| compound | space group | system | functional | result |
|---|---|---|---|---|
| (110)-oriented ordered Rb₀.₂K₀.₈F surface | C2/m | 10.8 Å thick | SevenNet-l3i5 (machine-learned potential) | surface energy 0.5 J/m² |
| Bi₂PdRuHf₂ | Fdd2 | Cu_{Pd}, substituted fraction x = 1/4 | rev-vdW-DF2 | calculated widest gap near the Fermi level 0.256 eV; calculated gap between filled and empty levels 0.000 eV |